Calculated properties

| crystal | symmetry | functional | remark | ΔH_mix relative to ScTaO₄ (P21/c) and ScNbO₄ (P21/c) [meV atom⁻¹] |
|---|---|---|---|---|
| NbO₈Sc₂Ta | P1̄, #2 | vdW-DF3-opt1 | doubtful: the cell and its end members may not have kept one structure | 0.160 |